First-principles data

formula  system  functional  remark  result
amorphous Al2O3 with 7.2 OH per nm²  reaction [C2H3O2]* + WCl5 → Cl* + [C2H3O2]WCl4* at a full inhibitor layer of acetic acid (bound by AcOH + OH* → C2H3O2* + H2O; 5.4 per nm²), less one molecule per cell,, 1.11 nm² cell, gas at 10 Pa  transition-state theory on rev-vdW-DF2//r²SCAN+rVV10  not checked against measurements; from a constrained structure, not a true saddle; one patch of a glass that a learned potential made; the reference layer relaxed to a lower form; the slab has a lower form; with estimated vibrations  Arrhenius E_a of the reaction from the adsorbed state at 400 °C 1.85 eV; log10(k/s⁻¹) from the adsorbed state at 400 °C -0.6; log10(k_rev/s⁻¹) at 400 °C 8.1; log10 of the forward rate per site in s⁻¹ at 400 °C, ignoring the reverse reaction -5.4
clean Ru(0001) surface  reaction HfCl4 → HfCl3* + Cl* at a full inhibitor layer of 3-hexyne (bound by hexyne → C6H9* + ½ H2; 3.2 per nm²), at a gas pressure of 10 Pa, in a 1.57 nm² simulation cell  transition-state theory on rev-vdW-DF2//r²SCAN+rVV10  not checked against measurements; an unconfirmed saddle; with estimated vibrations  Arrhenius E_a of the reaction from the adsorbed state at 250 °C 1.22 eV; log10(k/s⁻¹) from the adsorbed state at 250 °C 0.3; log10(k_rev/s⁻¹) at 250 °C 9.0; log10 of the forward rate per site in s⁻¹ at 250 °C, ignoring the reverse reaction -9.4
non-crystalline SiO2 with 4.1 surface OH groups per square nanometer  reaction O-H* + WCl5 → O-WCl4* + HCl at a full inhibitor layer of (dimethylamino)trimethylsilane (bound by SiMe3(NMe2) + H* → SiC3H9* + C2H7N; 2.8 per nm²), less one molecule per cell,, at a gas pressure of 10 Pa, in a 1.45 nm² simulation cell  transition-state theory on HSE06-D3(BJ)//r²SCAN+rVV10  not checked against measurements; from a constrained structure, not a true saddle; one patch of a glass that a learned potential made; the slab has a lower form; with estimated vibrations  Arrhenius E_a of the reaction from the adsorbed state at 400 °C 0.77 eV; log10(k/s⁻¹) from the adsorbed state at 400 °C 7.4; log10(k_rev/s⁻¹) at 400 °C 10.3; log10 of the probability of reaction per gas-surface collision at 400 °C -3.0
bare W(110)  reaction [C2H5O]* + Mo(NtBu)2(NMe2)2 → NMe2* + [C2H5O]Mo(NtBu)2(NMe2) (Mo(NtBu)2(NMe2)2 = bis(tert-butylimido)bis(dimethylamido)molybdenum) at a full inhibitor layer of ethanol (bound by EtOH → C2H5O* + ½ H2; 6.7 per nm²), 1.48 nm² cell, gas at 10 Pa  transition-state theory on r²SCAN+rVV10  not checked against measurements; a higher saddle may lie on the way; an inhibitor lifts off the surface, over an unknown barrier; from a constrained structure, not a true saddle; with estimated vibrations  Arrhenius E_a of the reaction from the adsorbed state at 250 °C 2.65 eV; log10 of the prefactor of the reaction from the adsorbed state in s⁻¹ at 250 °C 9.3; log10(k/s⁻¹) from the adsorbed state at 250 °C -16.2; log10(k_rev/s⁻¹) at 250 °C -4.5; log10 of the probability of reaction per gas-surface collision at 250 °C -29.2
non-crystalline HfO2 with 6.7 surface OH groups per square nanometer  reaction O-H* + Hf(NMe2)4 → O-Hf(NMe2)3* + HNMe2 (Hf(NMe2)4 = tetrakis(dimethylamido)hafnium) at a full inhibitor layer of chlorotrimethylsilane (bound by SiMe3Cl + H* → SiC3H9* + HCl; 2.5 per nm²), at a gas pressure of 10 Pa, in a 1.19 nm² simulation cell  transition-state theory on optB88-vdW//r²SCAN+rVV10  not checked against measurements; a surface atom is drawn up, over an unknown barrier; from a constrained structure, not a true saddle; one patch of a glass that a learned potential made; the true top may be higher; with estimated vibrations  Arrhenius E_a of the reaction from the adsorbed state at 250 °C 1.51 eV; log10(k/s⁻¹) from the adsorbed state at 250 °C -4.7; log10(k_rev/s⁻¹) at 250 °C 4.4; log10 of the probability of reaction per gas-surface collision at 250 °C -13.4
a-Si3N4 slab terminated by NH2 (4.3 nm⁻²) and NH (4.3 nm⁻²)  reaction N-H* + HfCp(OMe)3 → N-Hf(C5H5)(OMe)2* + MeOH (HfCp(OMe)3 = (cyclopentadienyl)trimethoxohafnium) at a full inhibitor layer of acetic acid (bound by AcOH + NH2* → C2H3O2* + NH3; 4.3 per nm²), less one molecule per cell,, at a gas pressure of 10 Pa, in a 1.16 nm² simulation cell  transition-state theory on r²SCAN+rVV10  not checked against measurements; its edge-sharing tetrahedra may be unusually reactive; one patch of a glass that a learned potential made; the slab has a lower form; with estimated vibrations  Arrhenius E_a of the reaction from the adsorbed state at 250 °C 0.78 eV; log10 of the prefactor of the reaction from the adsorbed state in s⁻¹ at 250 °C 7.9; log10(k/s⁻¹) from the adsorbed state at 250 °C 0.4; log10(k_rev/s⁻¹) at 250 °C 10.9; log10 of the probability of reaction per gas-surface collision at 250 °C -9.3
clean TiN(100)  reaction SiMe3(NHSiMe3) → SiMe3* + NHSiMe3* (SiMe3(NHSiMe3) = hexamethyldisilazane), at a gas pressure of 10 Pa, in a 1.16 nm² simulation cell  transition-state theory on r²SCAN+rVV10  this method missed its lab check on sticking probabilities; crowded by its periodic images  Arrhenius E_a of the reaction from the adsorbed state at 250 °C 1.32 eV; log10 of the prefactor of the reaction from the adsorbed state in s⁻¹ at 250 °C 11.4; log10(k/s⁻¹) from the adsorbed state at 250 °C -1.3; log10(k_rev/s⁻¹) at 250 °C -1.1; log10 of the forward rate per site in s⁻¹ at 250 °C, ignoring the reverse reaction -6.9
bare Cu(111)  reaction OctPO3H2 → C8H18O3P* + H* (by O-H scission; OctPO3H2 = octylphosphonic acid), 1.48 nm² cell, gas at 10 Pa  transition-state theory on rev-vdW-DF2//r²SCAN+rVV10  this method missed its lab check on sticking probabilities; crowded by its periodic images  Arrhenius E_a of the reaction from the adsorbed state at 250 °C 0.57 eV; log10(k/s⁻¹) from the adsorbed state at 250 °C 7.9; log10(k_rev/s⁻¹) at 250 °C 6.2; log10 of the probability of reaction per gas-surface collision at 250 °C 0.0
bare Mo(110)  reaction [C5H7O2]* + Mo(C6H6)2 → [C5H7O2]Mo(C6H6)* + C6H6 at a full inhibitor layer of acetylacetone (enol) (bound by Hacac → C5H7O2* + ½ H2; 3.3 per nm²), 1.54 nm² cell, gas at 10 Pa  transition-state theory on optB88-vdW//r²SCAN+rVV10  not checked against measurements; from a constrained structure, not a true saddle; the true top may be higher; with estimated vibrations  Arrhenius E_a of the reaction from the adsorbed state at 250 °C 1.38 eV; log10(k/s⁻¹) from the adsorbed state at 250 °C -1.5